Compound	Symmetry	System	experiment	Method	Remark	Result
NaCdSb	Pnma	(001)-plane biaxial strain: +0.8%	-	GGA-PBEsol	-	unit-cell parameter a 7.991 angstrom; unit-cell edge length b 4.773 angstrom; c 8.366 angstrom; mass density 5.353 g/cm3; average nearest-neighbour interatomic distance 2.976 angstrom; shortest Cd–neighbor distance in the first coordination shell 2.857 angstrom
NaCl-type rubidium iodide	-	-	static permittivity 5 (at 2 MHz)	GGA-PBEsol	-	ε(0) 5
HfMn6Ga4Al2	Immm	-	-	GGA-PBE	-	unit-cell parameter a 4.993 angstrom; unit-cell edge length b 8.443 angstrom; c 8.597 angstrom
ordered Ge<sub>0.75</sub>Si<sub>0.25</sub>O<sub>2</sub>	P2	-	-	r²SCAN	doubtful	harmonic average of the effective mass of holes over crystal directions 1.041 m_e